DFT results

Calculations on an As-for-N substitution complexed with an As-for-N substitution (As<sub>N</sub>–As<sub>N</sub>) in wurtzite GaN (No. 186) (charge +1, spin 1/2, about Cs symmetry, nucleus: Ga with 3 N at 1.92 to 1.93 Å and 1 As at 2.28 Å, 2.28 Å from the atom with the most spin, mean of 2 alike) with HSE06 (remark: the isotropic part lacks core polarization) yield a principal value of A(⁶⁹Ga) closest to zero of -24.3 MHz, a ⁶⁹Ga A-tensor eigenvalue of intermediate magnitude of -25.8 MHz and a largest-magnitude principal value of the ⁶⁹Ga hyperfine tensor of -28.6 MHz.